DFT results

We ran PBEsol on PdFe (C2/m, monoclinic) and found that its ρ is 10.20 g/cm^3, its nearest-neighbor distance averaged over all atoms is 2.518 Å, its length of lattice vector a is 8.955 Å, its length of lattice vector b is 2.707 Å, its c-axis lattice parameter is 4.538 Å and its conventional-cell β is 106.3 degrees. When TiGaO3 (R3c, rhombohedral) is calculated with r²SCAN, the ρ is 5.359 g/cm^3, the nearest-neighbor distance averaged over all atoms is 1.946 Å, the length of lattice vector a is 5.091 Å, the c-axis lattice parameter is 13.72 Å and the average distance from the Ti site to its 6 nearest neighbors is 2.050 Å. We ran r²SCAN on Ta4W3Ru (Fmmm, orthorhombic) and found that its ρ is 17.23 g/cm^3, its nearest-neighbor distance averaged over all atoms is 2.777 Å, its length of lattice vector a is 6.425 Å, its length of lattice vector b is 9.087 Å and its c-axis lattice parameter is 18.17 Å. We ran r²SCAN on Cu4Si2SeSTe4 (Cm, monoclinic) and found that its ρ is 5.487 g/cm^3, its nearest-neighbor distance averaged over all atoms is 2.401 Å, its length of lattice vector a is 6.961 Å, its length of lattice vector b is 12.20 Å, its c-axis lattice parameter is 6.958 Å and its conventional-cell β is 107.4 degrees. We ran r²SCAN on NbAu3Ni (C2/c, monoclinic) and found that its ρ is 15.29 g/cm^3, its nearest-neighbor distance averaged over all atoms is 2.696 Å, its length of lattice vector a is 4.891 Å, its length of lattice vector b is 13.93 Å, its c-axis lattice parameter is 4.886 Å and its conventional-cell β is 104.4 degrees. When PtFe (R-3m) is calculated with r²SCAN, the ρ is 14.89 g/cm^3, the nearest-neighbor distance averaged over all atoms is 2.681 Å, the length of lattice vector a is 2.730 Å, the c-axis lattice parameter is 13.01 Å and the average distance from the Fe site to its 12 nearest neighbors is 2.705 Å. In experiments on PtFe (tetraferroplatinum, tetragonal, P4/mmm), the density is 15.16 g/cm³. We ran r2SCAN+D3(BJ) on C20H16Cl4Cu4As4 (P-1, triclinic) and found that its ρ is 2.602 g/cm^3, its nearest-neighbor distance averaged over all atoms is 1.361 Å, its length of lattice vector b is 9.492 Å, its c-axis lattice parameter is 9.761 Å and its average distance from the As site to its 2 nearest neighbors is 1.852 Å. We ran r²SCAN on AuGaTe2 (I-42d, tetragonal) and found that its ρ is 7.215 g/cm^3, its nearest-neighbor distance averaged over all atoms is 2.675 Å, its length of lattice vector a is 6.256 Å, its c-axis lattice parameter is 12.28 Å and its average distance from the Au site to its 4 nearest neighbors is 2.727 Å.